Q: What does DFT-PBEsol give for a (0001)-oriented slab of Ga2PAs (about 13 Å thick, with Al for the outermost Ga)?
A: The N(E) within ~0.2 eV of E_F is 0.623 states/eV per atom.

Q: What does DFT-r2SCAN give for the (10-10) surface of Ca3MnGa3Ge2 (P-62m) (12.0 Å film)?
A: The surface formation energy is 1.0 J m-2.